Simulation summary

ordered Ga0.2Al0.8As0.2Sb0.8 (space group Imm2), (100) face, film thickness 6.4 Å
functional: DFT (PBEsol)
remark: doubtful
work function: 5.0 eV